ZrWCoSi2 in I-4m2, neutral Si-on-W antisite, 25-atom cell by AM05 → N(E) within ~0.4 eV of E_F 0.811 states/eV per atom, near-E_F spin polarization -9.13 %, net μ_spin per cell 3.159 μB, largest local spin magnetic moment μ_spin 1.454 μB
Cu5Co2 in No. 166 by LDA → N(E) within ~0.4 eV of E_F 0.576 states/eV per atom, near-E_F spin polarization -38.80 %, largest local spin magnetic moment μ_spin 1.537 μB